DFT results

compound & symmetry & system & theory & remark & result \\
\hline
GaGe2Bi & I-42d & (110) surface, 4.2 Å film & WC & doubtful: it includes the strain energy of another functional's geometry & surface energy per unit area 0.6 J/m^2 \\
Fe$_{2}$Pt$_{2}$Pd$_{5}$ & C2/m, No. 12 & - & MACE-MPA-0 (machine-learned potential) & - & cell volume per atom 15 Å³ per atom \\
YZnPS & - & $\mathrm{Se_{S}}$ defect in a sheet, 1 in 8 & HISS & doubtful & ionization potential 7.1 eV \\
SiP & R3m & sheet, 4 layers & r2SCAN & - & ionization potential 5.4 eV \\